DFT results

Task: estimate the LDA result for Sc3BN4 in Cmc21.
Answer: hole mass (harmonic mean over directions) 1.249 m_e

Q: What does vdW-DF-cx give for Ga3AlB2N6 in Amm2 (at 1 GPa) (remark: doubtful)?
A: The hole mass (harmonic mean over directions) is 0.606 m_e.

Task: estimate the LDA result for In2YAlN4 in Ama2.
Answer: hole mass (harmonic mean over directions) 3.177 m_e and energy relative to the I-4 order 9.754 meV/atom

Q: What does PBE give for LuMgO₄Sc in I4mm?
A: The hole mass (harmonic mean over directions) is 1.216 m_e.

Q: What does rSCAN give for YScGaN3 in Imm2?
A: The hole mass (harmonic mean over directions) is 0.498 m_e.

Task: estimate the PBEsol result for InO₃Sc in R3c.
Answer: hole mass (harmonic mean over directions) 1.847 m_e, shear modulus (Hill average) 70.70 GPa, Young's modulus (Hill average) 187.0 GPa, elastic constant C11 294.9 GPa and elastic constant C12 154.0 GPa

Task: estimate the r2SCAN result for GeO₆Si₂ in C2/c.
Answer: hole mass (harmonic mean over directions) 2.287 m_e

Q: What does r²SCAN+D3(BJ) give for Ga₃InS₃Se in P3m1?
A: The hole mass (harmonic mean over directions) is 0.385 m_e.

Task: estimate the r2SCAN result for O₆Pb₂SnZr in P4mm (ε_biax = +1% in the (110) plane).
Answer: hole mass (harmonic mean over directions) 0.992 m_e

Q: What does PBE give for In4Al3P3As4 in R3m (-0.5% biaxial strain in the (0001) plane) (remark: doubtful: the gap is so narrow that the bands may be inverted)?
A: The hole mass (harmonic mean over directions) is 0.111 m_e.

Task: estimate the SCAN result for MoO₆PbSr₂ in Fm3̄m.
Answer: hole mass (harmonic mean over directions) 0.286 m_e

Task: estimate the LDA result for Ge₅N₈Si in Pm (ε_biax = +1.5% in the (010) plane) (remark: doubtful).
Answer: hole mass (harmonic mean over directions) 4.030 m_e

Task: estimate the GFN1-xTB (tight binding) result for N₄Si₂Sn in Imma.
Answer: hole mass (harmonic mean over directions) 0.807 m_e, shear modulus (Hill average) 159.5 GPa, Young's modulus (Hill average) 383.7 GPa, Poisson's ratio (Hill average) 0.203 and Vickers hardness (empirical estimate) 24.09 GPa

Task: estimate the optB88-vdW result for O₄ScTa in P2₁/c (ε_biax = -3.6% in the (001) plane) (remark: doubtful).
Answer: hole mass (harmonic mean over directions) 2.306 m_e

Q: What does PBEsol give for a 2D form of PtS₂Se₂Sn?
A: The hole mass (harmonic mean over directions) is 0.497 m_e.

Q: What does LDA give for MgO₆Sn₅ in P4mm ((001) plane strained biaxially by +2.25%, remaining dimensions unchanged)?
A: The hole mass (harmonic mean over directions) is 1.543 m_e, the energy relative to the unstrained cell is 10.28 meV/atom and the mean in-plane stress, positive in tension is 4.183 GPa.